According to DFT (LDA), K$_7$RbH$_2$Cl$_2$Br$_4$ (No. 8) (remark: doubtful: it includes the strain energy of another functional's geometry) has an energy of mixing from K4HClBr2 and Rb4HClBr2 in the P2/m structure of 3.507 meV/atom.